With r²SCAN, we obtain for Au6AlBi (P4/mmm, tetragonal) a mean Bader charge (Au) of -0.46 e, a mean Bader charge (Al) of 2.08 e and a mean Bader charge (Bi) of 0.68 e.